formula, space group, functional, formation energy from the elements [eV per atom]
CdNNi3, "Pm-3m, No. 221", r2SCAN meta-GGA, -0.10